Simulation summary

wurtzite AlN (P63mc), Mg on Al's site next to a vacancy of Al, net spin 3 μB at charge -1 and 2 μB at charge -2 / DD-r2SCAN (remark: the spin is unsure; the pair isn't bound at some charges) / mass-weighted displacement ΔQ between the charge states (-1/-2): 1.16 amu^½ Å / largest displacement of an atom between the charge states (-1/-2): 0.13 Å
4H-SiC (#186), S_C-Cᵢ, at the h site of C, total magnetic moment 0 μ_B for q = +2 and 1 μ_B for q = +1 / HISS (remark: it has rearranged away from the named sites; the pair isn't bound at some charges) / mass-weighted displacement ΔQ between the charge states (+2/+1): 3.55 amu^½ Å / largest displacement of an atom between the charge states (+2/+1): 0.43 Å
rhombohedral LaAlO₃ (#167), point defect Vac_Al, total magnetic moment 0 μB for q = -1 and 1 μB for q = -2 / DD-r2SCAN (remark: one charge is never the lowest (negative U)) / mass-weighted displacement ΔQ between the charge states (-1/-2): 6.79 amu^½ Å / largest displacement of an atom between the charge states (-1/-2): 1.02 Å
m-HfO₂, Ba_Hf-F_O, 3-fold Hf-coordinated O site, mean distance 2.08 Å, total magnetic moment 1 μB for q = -2 and 0 μB for q = -3 / DFT (r2SCAN) (remark: it has rearranged away from the named sites; one charge is never the lowest (negative U); one charge would lose its carrier to a band) / mass-weighted displacement ΔQ between the charge states (-2/-3): 2.23 amu^½ Å / largest displacement of an atom between the charge states (-2/-3): 0.11 Å
α-quartz SiO₂ (#154), point defect Tc_Si, total magnetic moment 3 μB for q = 0 and 4 μB for q = -1 / DD-r2SCAN / mass-weighted displacement ΔQ between the charge states (0/-1): 5.24 amu^½ Å / largest displacement of an atom between the charge states (0/-1): 0.46 Å
diamond cubic Si, As_Si-Pt_Si, total magnetic moment 1 μB for q = 0 and 2 μB for q = -1 / DD-r2SCAN (remark: the spin is unsure) / mass-weighted displacement ΔQ between the charge states (0/-1): 1.52 amu^½ Å / largest displacement of an atom between the charge states (0/-1): 0.09 Å
α-Al2O3 (R-3c), Hg on Al's site, net spin 0 μB at charge -1 and 1 μB at charge -2 / hybrid DFT (HSE06) / mass-weighted displacement ΔQ between the charge states (-1/-2): 2.22 amu^½ Å / largest displacement of an atom between the charge states (-1/-2): 0.13 Å
alpha-GaN, Be_Ga-Vac_N, total magnetic moment 1 μB for q = +1 and 0 μB for q = 0 / HISS (remark: one charge is never the lowest (negative U)) / mass-weighted displacement ΔQ between the charge states (+1/0): 3.69 amu^½ Å / largest displacement of an atom between the charge states (+1/0): 0.24 Å
O vacancy near the interface of orthorhombic HfO₂(100) on amorphous SiO₂, 1.8 Å into orthorhombic HfO₂ from interface 1, site bonded to 3 Hf / hybrid DFT (HSE06) (remark: one site in one model; the defect moves or rebonds away from this site; this method missed its lab check; includes rebonding) / mass-weighted displacement ΔQ between the charge states (+2/0): 17.0 amu^½ Å
zinc-blende GaAs (F-43m), Si on As's site next to a vacancy of Ga, net spin 0 μB at charge 0 and 1 μB at charge -1 / HISS (remark: it has rearranged away from the named sites; the same atoms are lower as another defect; one charge is never the lowest (negative U)) / mass-weighted displacement ΔQ between the charge states (0/-1): 13.23 amu^½ Å / largest displacement of an atom between the charge states (0/-1): 1.73 Å
interstitial O atom in the vicinity of the a-Al₂O₃/a-InGaZnO₄ interface, 0.5 Å deep in a-InGaZnO₄ from interface 2, 1 O + 1 Zn bonded in charge state +2, 1 Al + 2 In + 1 Zn bonded in charge state -2 / hybrid DFT (HSE06) (remark: one site in one model; the glass itself may hold the carrier; not converged with the cell's size; this method missed its lab check; includes rebonding) / mass-weighted displacement ΔQ between the charge states (+2/+1): 11.1 amu^½ Å
zinc-blende GaP (F-43m), Pt on Ga's site, net spin 2 μB at charge +1 and 3 μB at charge 0 / DD-r2SCAN (remark: the spin is unsure) / mass-weighted displacement ΔQ between the charge states (+1/0): 1.52 amu^½ Å / largest displacement of an atom between the charge states (+1/0): 0.08 Å
HfZrO4 (Pc), Ta on Hf's site, net spin 1 μB at charge 0 and 2 μB at charge -1 / hybrid DFT (HSE06) / mass-weighted displacement ΔQ between the charge states (0/-1): 1.45 amu^½ Å / largest displacement of an atom between the charge states (0/-1): 0.15 Å
zinc-blende AlAs (F-43m), Al on As's site, net spin 3 μB at charge +1 and 2 μB at charge 0 / HISS / mass-weighted displacement ΔQ between the charge states (+1/0): 2.07 amu^½ Å / largest displacement of an atom between the charge states (+1/0): 0.16 Å
Ga on Hf's site near the interface of amorphous HfO2 on amorphous InGaZn4O7, 1.2 Å into the amorphous HfO2 from interface 2, at a site bonded to 6 O / hybrid DFT (HSE06) (remark: one site in one model; involves a charge at which the stack's own anions bond to each other; not converged with the cell's size; this method missed its lab check; includes rebonding) / mass-weighted displacement ΔQ between the charge states (+1/-1): 16.5 amu^½ Å
zincite (ZnO), point defect P_O, spin state with total moment 0 μB for defect charge +3 and 1 μB for defect charge +2, metastable form of the defect at charge +3 / DFT (r2SCAN) (remark: the same atoms are lower as another defect; it has rearranged away from the named sites; one charge is never the lowest (negative U)) / mass-weighted displacement ΔQ between the charge states (+3/+2): 17.95 amu^½ Å / largest displacement of an atom between the charge states (+3/+2): 1.78 Å
BN (F-43m), B on N's site, net spin 0 μB at charge +4 and 1 μB at charge +3 / hybrid DFT (HSE06) (remark: one charge is never the lowest (negative U); an unsure charge correction) / mass-weighted displacement ΔQ between the charge states (+4/+3): 1.89 amu^½ Å / largest displacement of an atom between the charge states (+4/+3): 0.37 Å
zinc blende CdTe, point defect Os_Cd, total magnetic moment 1 μB for q = +1 and 2 μB for q = 0 / HISS (remark: the spin is unsure) / mass-weighted displacement ΔQ between the charge states (+1/0): 5.32 amu^½ Å / largest displacement of an atom between the charge states (+1/0): 0.20 Å
monoclinic ZrO₂, point defect N_O, O site with 3 Zr ligands, mean bond length 2.09 Å, net spin moment 0 μB when the charge is +3 and 1 μB when it is +2, metastable geometry at charge +2 / HISS (remark: one charge is never the lowest (negative U); the spin is unsure) / mass-weighted displacement ΔQ between the charge states (+3/+2): 5.16 amu^½ Å / largest displacement of an atom between the charge states (+3/+2): 0.90 Å
interstitial In near the interface of amorphous HfO2 on amorphous In3GaZn2O8, 5.3 Å into the amorphous HfO2 from interface 1, bonded to 6 O at charge +3, bonded to 1 Hf + 4 O at charge +1 / hybrid DFT (HSE06) (remark: one site in one model; one charge is only metastable; includes a wider rearrangement of the stack; the defect moves or rebonds away from this site; not converged with the cell's size; its depth differs with its charge; this method missed its lab check; includes rebonding) / mass-weighted displacement ΔQ between the charge states (+3/+1): 28.6 amu^½ Å
Ga vacancy near the HfO₂/GaN(0001) interface, GaN side of interface 2, the N-face (0001̄) of GaN facing HfO₂, 4.2 Å in, 4 N neighbours / hybrid DFT (HSE06) (remark: one site in one model; the defect moves or rebonds away from this site; includes a wider rearrangement of the stack; this method missed its lab check; includes rebonding) / mass-weighted displacement ΔQ between the charge states (+3/-1): 21.5 amu^½ Å
monoclinic Ga₂O₃, Ca_Ga-Vac_O, Ga site: 4-fold O coordination, mean distance 1.84 Å, O site: 3-fold Ga coordination, mean distance 1.91 Å, net moment 2 μB (q = +3) and 1 μB (q = +2) / DD-r2SCAN / mass-weighted displacement ΔQ between the charge states (+3/+2): 2.94 amu^½ Å / largest displacement of an atom between the charge states (+3/+2): 0.24 Å
rock salt MgO, point defect Pb_Mg, total magnetic moment 0 μB for q = +2 and 1 μB for q = +1 / HISS / mass-weighted displacement ΔQ between the charge states (+2/+1): 1.22 amu^½ Å / largest displacement of an atom between the charge states (+2/+1): 0.12 Å
interstitial H near the interface of amorphous Al2O3 on ZnO(11-20), 2.7 Å into the amorphous Al2O3 from interface 1, bonded to 1 O at charge +1, bonded to 2 Al at charge -1 / hybrid DFT (HSE06) (remark: one site in one model; one charge is only metastable; not converged with the cell's size; this method missed its lab check; includes rebonding) / mass-weighted displacement ΔQ between the charge states (+1/0): 10.5 amu^½ Å
interstitial O near the interface of SiO2 on Si(111), 0.7 Å into the Si from interface 1, bonded to 2 Si at charge 0, bonded to 2 Si at charge -2 / hybrid DFT (HSE06) (remark: one site in one model; one charge is only metastable; its rebonding leaves an atom further out short of a bond; this method missed its lab check; includes rebonding) / mass-weighted displacement ΔQ between the charge states (0/-2): 11.3 amu^½ Å
rutile GeO₂, point defect N_O, total magnetic moment 1 μB for q = 0 and 0 μB for q = -1 / DFT (r2SCAN) / mass-weighted displacement ΔQ between the charge states (0/-1): 1.66 amu^½ Å / largest displacement of an atom between the charge states (0/-1): 0.13 Å
near-interface interstitial H atom in the Al₂SiO₅-on-GaN(0001) stack, 2.5 Å into the amorphous Al2SiO5 from interface 1, the Ga face, (0001), of GaN against Al2SiO5, bonded to 1 O at charge +1, bonded to 1 Al + 1 Si at charge -1 / hybrid DFT (HSE06) (remark: one site in one model; one charge is only metastable; includes a wider rearrangement of the stack; this method missed its lab check; includes rebonding) / mass-weighted displacement ΔQ between the charge states (+1/-1): 17.6 amu^½ Å
InGaZnO4 (P2/m), Li on Zn's site next to N on O's site, with its cations ordered, on the O site with 2 Ga + 2 Zn neighbours at a mean 1.99 Å, net spin 1 μB at charge +3 and 2 μB at charge +2, in a metastable form at charge +2 / DD-r2SCAN (remark: one charge is never the lowest (negative U)) / mass-weighted displacement ΔQ between the charge states (+3/+2): 3.99 amu^½ Å / largest displacement of an atom between the charge states (+3/+2): 0.31 Å
an O vacancy near the interface of amorphous SiO2 on β-Ga2O3(010), 5.8 Å into the amorphous SiO2 from interface 1, at a site bonded to 2 Si / hybrid DFT (HSE06) (remark: one site in one model; a metastable level; this method missed its lab check; includes rebonding) / mass-weighted displacement ΔQ between the charge states (+1/0): 9.8 amu^½ Å
alpha-CaF₂, point defect La_Ca, total magnetic moment 0 μB for q = +1 and 1 μB for q = 0 / DFT (r2SCAN) / mass-weighted displacement ΔQ between the charge states (+1/0): 2.66 amu^½ Å / largest displacement of an atom between the charge states (+1/0): 0.17 Å
O interstitial at SiO₂/polar Al₀.₂₅Ga₀.₇₅N interfaces, 5.7 Å into the amorphous SiO2 from interface 2, the N face, (000-1), of Al0.25Ga0.75N against SiO2, bonded to 1 O + 1 Si at charge +1, bonded to 1 Ga + 1 Si at charge -2 / hybrid DFT (HSE06) (remark: one site in one model; includes a wider rearrangement of the stack; the defect moves or rebonds away from this site; not converged with the cell's size; its depth differs with its charge; this method missed its lab check; includes rebonding) / mass-weighted displacement ΔQ between the charge states (0/-2): 29.8 amu^½ Å
anatase TiO₂ (#141), point defect Co_Ti, total magnetic moment 2 μB for q = +1 and 1 μB for q = 0 / HISS (remark: the same atoms are lower as another defect) / mass-weighted displacement ΔQ between the charge states (+1/0): 2.59 amu^½ Å / largest displacement of an atom between the charge states (+1/0): 0.28 Å